crystal  space group  method  computed band gap [eV]
orthorhombic EuBiW2O9  Pnma, #62  HSE06+D3  2.9